First-principles data

Q: What does mBJ give for NaNCO [R3m] (+0.75% biaxial strain in the (0001) plane)?
A: The theoretical direct band gap is 7.666 eV.

Task: estimate the HSE06@PBE result for BeZnSeTe [R3m] (+1% uniaxial strain along [0001]).
Answer: theoretical direct band gap 2.303 eV